First-principles data

crystal & symmetry & method & remark & highest Γ-point phonon frequency [cm⁻¹] & measured \\
\hline
beta-Sn & - & PET-OMat-S (machine-learned potential) & without LO-TO splitting & 114 & highest zone-centre phonon = 126.6 cm⁻¹ (β-Sn, Γ5 mode, zero-pressure value of fit to pressure data, Raman spectroscopy) \\
La4CuAlO8 & C2/m & MACE-MPA-0 (machine-learned potential) & without LO-TO splitting & 641 & - \\